Computed values

1. YHf3N4 (Pm-3m, #221): r2SCAN+rVV10 modulus of rigidity 176 GPa, Young's modulus E 431 GPa
2. ZnIn3AsSe4 (P1, #1): r2SCAN+rVV10 modulus of rigidity 20 GPa, Young's modulus E 51 GPa